At the DFT (r2SCAN) level, the (111) surface of Fe9Co2Cu in P4/mmm shows a surface formation energy of 2.5 J m-2. According to DFT (r2SCAN), the Sc<sub>4</sub>Ir<sub>5</sub>Ga (001) surface in No. 123 has a surface formation energy of 2.0 J m-2. At the DFT (r2SCAN) level, the LiTlZr<sub>2</sub>S<sub>4</sub> (0001) surface in No. 166 shows a surface formation energy of 0.2 J m-2. At the DFT (r2SCAN) level, the ZnMoN<sub>2</sub> (10-12) surface in No. 186 (remark: may be polar) shows a surface formation energy of 2.1 J m-2. According to DFT (r2SCAN), the Zr<sub>2</sub>MnGe<sub>2</sub> (301) surface in No. 127 has a surface formation energy of 1.6 J m-2. At the DFT (r2SCAN) level, the Sr<sub>3</sub>NTe (110) surface in No. 63 (remark: perhaps lowered by a distortion) shows a surface formation energy of 0.4 J m-2. At the DFT (r2SCAN) level, the BeB<sub>2</sub>O<sub>4</sub> (13-41) surface in No. 148 shows a surface formation energy of 1.5 J m-2. According to DFT (r2SCAN), the LaNi<sub>2</sub>Si<sub>2</sub> (001) surface in No. 139 (no spin) has a surface formation energy of 1.5 J m-2. At the DFT (r2SCAN) level, the Ag<sub>3</sub>Au<sub>2</sub>Zn<sub>2</sub> (10-14) surface in No. 166 shows a surface formation energy of 0.9 J m-2. According to DFT (r2SCAN), the Y<sub>3</sub>Ni<sub>2</sub>Si<sub>3</sub> (041) surface in No. 63 (no spin) has a surface formation energy of 1.3 J m-2. According to DFT (r2SCAN), the (101) surface of MgZr2N3 in Pnma has a surface formation energy of 1.6 J m-2. According to DFT (r2SCAN), the Hf<sub>2</sub>Au (0001) surface in No. 194 has a surface formation energy of 1.4 J m-2. According to DFT (r2SCAN), the (11-20) surface of NaSr15Ir8Ta8O48 in R3 has a surface formation energy of 1.6 J m-2. At the DFT (r2SCAN) level, the (103) surface of UCo2B2 in I4/mmm shows a surface formation energy of 2.1 J m-2. At the r²SCAN+rVV10 level, the Li<sub>4</sub>CaAs<sub>2</sub> (10-11) surface in No. 166 shows a surface formation energy of 0.7 J m-2. According to DFT (r2SCAN), the (10-10) surface of BaPt5 in P6/mmm has a surface formation energy of 1.5 J m-2. At the r²SCAN+U+rVV10 level, the VO[BO<sub>2</sub>F(OH)] (1-10) surface in No. 2 shows a surface formation energy of 0.2 J m-2. According to DFT (r2SCAN), the Sr<sub>2</sub>CoAlO<sub>5</sub> (010) surface in No. 46 (remark: perhaps lowered by a distortion) has a surface formation energy of 1.1 J m-2. According to DFT (r2SCAN), the (121) surface of La4Ga6O15 in Ima2 (remark: may be polar) has a surface formation energy of 1.2 J m-2. At the DFT (r2SCAN) level, the B<sub>13</sub>C<sub>3</sub>N<sub>12</sub> (0001) surface in No. 164 shows a surface formation energy of 0.1 J m-2. According to DFT (r2SCAN), the YRh<sub>2</sub> (10-10) surface in No. 194 has a surface formation energy of 1.8 J m-2. According to DFT (r2SCAN), the Sr<sub>11</sub>EuBi<sub>12</sub>Cu<sub>12</sub>S<sub>36</sub> (110) surface in No. 6 (remark: perhaps lowered by a distortion) has a surface formation energy of 0.5 J m-2. At the DFT (r2SCAN) level, the Li<sub>2</sub>CaGeO<sub>4</sub> (101) surface in No. 121 shows a surface formation energy of 1.1 J m-2. According to DFT (r2SCAN), the PdPt<sub>3</sub>Pb<sub>4</sub> (01-11) surface in No. 164 has a surface formation energy of 0.9 J m-2. According to DFT (r2SCAN), the KNaSbOF<sub>5</sub> (110) surface in No. 90 has a surface formation energy of 0.2 J m-2. According to DFT (r2SCAN), the CaO (10-10) surface in No. 194 has a surface formation energy of 1.1 J m-2. In experiments on CaO (Fm-3m), the mean surface energy is 1.31 J/m² (298 K, surface enthalpy). According to DFT (r2SCAN), the Sr<sub>16</sub>Bi<sub>7</sub>PdPtSc<sub>7</sub>O<sub>48</sub> (110) surface in No. 1 (remark: may be polar) has a surface formation energy of 1.3 J m-2. According to DFT (r2SCAN), the scheelite SrWO<sub>4</sub> (114) surface in No. 88 has a surface formation energy of 0.7 J m-2. According to DFT (r2SCAN), the LiAlHf<sub>2</sub>N<sub>4</sub> (10-1) surface in No. 7 has a surface formation energy of 1.7 J m-2. According to DFT (r2SCAN), the Os<sub>4</sub>ZnAl<sub>6</sub>Si (001) surface in No. 1 has a surface formation energy of 2.1 J m-2. According to DFT (r2SCAN), the Ca<sub>2</sub>Cu<sub>2</sub>Ga (211) surface in No. 71 has a surface formation energy of 0.9 J m-2. According to DFT (r2SCAN), the CuBe<sub>2</sub>GaSe<sub>4</sub> (111) surface in No. 121 (remark: may be polar) has a surface formation energy of 0.7 J m-2.